r²SCAN+rVV10 gives an F atom (bonded to 2 Si of the surface) of reacted NF3 (split into N (on Si) and 3 × F (on Si)) on Si(100)-(2×1), with one OH and one H on each dimer, and every OH on the same side of the row (coverage 0.85 per nm²) (remark: other products may be lower) a closest F–Si contact distance to the surface of 1.80 Å, a longest F–Si bond length to the surface of 1.82 Å and a height relative to the topmost heavy atom of the surface before adsorption of -1.6 Å.